formula  space group  theory  remark  highest zone-center phonon [cm⁻¹]
hexagonal Ga6FeGe2  P-62m  PBEsol  without LO-TO splitting  253